Computed values

BEEF-vdW on rescaled rev-vdW-DF2 geometries gives Si-terminated C49-TiSi2(021) slab with H in a subsurface interstitial position (axes a < c < b, 1.2 H atoms/nm², most stable site 2.37 to 4.73 Å deep) (remark: the same calculation in rev-vdW-DF2 missed its lab check on pure metals; the real surface would probably be partly covered by its own adatoms) an E_abs = E(host + H) − E(host) − ½ E(H2, gas) of 1.07 eV and an energy relative to adsorbed H of 1.33 eV.